DFT results

formula; space group; theory; result
SnAl5Ba5; P-6m2, hexagonal; DFT (r2SCAN); mean imaginary dielectric constant ε₂ due to interband transitions at wavelengths of 800 to 2500 nm 22
ZnTi2ScN; P4/mmm, tetragonal; DFT (r2SCAN); "absorptive part of the interband relative permittivity at 0.5 eV 17; absorptive part of the interband relative permittivity at 0.75 eV 11; absorptive part of the interband relative permittivity at 1 eV 19; absorptive part of the interband relative permittivity at 1.25 eV 27; absorptive part of the interband relative permittivity at 1.5 eV 25; absorptive part of the interband relative permittivity at 2 eV 19"
CsBaAsSe4; P21/m; r2SCAN+rVV10 shifted to the HSE06 gap; "RI (long-wavelength limit) 2.29; clamped-ion dielectric permittivity ε(∞) 5.23; index of refraction at 589 nm 2.53; static electronic birefringence 0.148; refractive-index anisotropy at 589 nm 0.382; direct absorption onset at α = 1 μm⁻¹ 1.98 eV"
Ni2Y2Ge3; Cmcm, orthorhombic; DFT (r2SCAN); "Ni–Ge nearest-neighbor distance 2.44 angstrom; Y–Ni nearest-neighbor distance 2.84 angstrom; Y–Ge nearest-neighbor distance 2.92 angstrom"
Remeika phase Sn13Rh4Pr3; -; DFT (r2SCAN); "elastic shear modulus 50.2 GPa; Young's modulus E 127 GPa; Poisson's ratio 0.27; density ρ 8.46 g/cm^3; K 91.6 GPa; universal elastic anisotropy index 0.05"
Bi3CaSr; Pnna, orthorhombic; r2SCAN+rVV10; N(E_F) 0.25 per eV per atom
Tl4Sm3ErS8; R-3m; r2SCAN+rVV10; formation energy from the elements -1.7 eV/atom
Ca3AlSb3; Pnma; r2SCAN+rVV10 shifted to the HSE06 gap; "calculated excess of the optical onset over the energy gap 0.74 eV; direct absorption onset at α = 10 μm⁻¹ 2.13 eV; absorption coefficient at 589 nm from direct transitions 8.3 per μm; theoretical maximum power conversion efficiency of a 0.5 μm thick solar cell from direct absorption 14.8 %"
Li2NaSb; Fm-3m, cubic; DFT (r2SCAN); "electron effective mass for density of states calculations 0.63 m_0; effective DOS N_c (T = 300 K) 1.3e+19 cm^-3; energy distance from the lowest conduction band to the next 1.64 eV; effective mass of holes 0.43 m_0; density-of-states mass m_d* for holes 1.5 m_0; effective DOS N_v (T = 300 K) 4.8e+19 cm^-3"
C6H2N14O4; P21/c; r2SCAN+rVV10; "H–N nearest-neighbor distance 1.02 angstrom; O–N nearest-neighbor distance 1.22 angstrom; first-neighbor distance r(N–N) 1.31 angstrom; C–N nearest-neighbor distance 1.32 angstrom"
PuAg3Br2F6; C2/m, monoclinic; r2SCAN+U; Pu magnetic moment 2.80 μ_B
VNb6Rb2Cl18; R-3, rhombohedral; r2SCAN+U; magnetic moment 0.1 Bohr magnetons per atom